Calculated properties

formula & symmetry & system & method & result \\
\hline
Nb5Se4 & I4/m & (110) surface, 20.9 Å film & BLYP & average DOS within approximately ±0.2 eV of the Fermi level 0.514 states/eV per atom \\
IrMg2Ca & Cmcm & (010) facet, 10.2 Å film & r2SCAN & surface formation energy 0.7 J m⁻² \\
Sn2Co & I4/mcm & Ti dopant on a Sn site (Ti_Sn), 1 in 16 & r2SCAN+SOC & ΔE_sub -0.8 eV \\
CoRu3Ni2Ga6 & I4mm & - & r2SCAN & average DOS within approximately ±0.4 eV of the Fermi level 0.417 states/eV per atom \\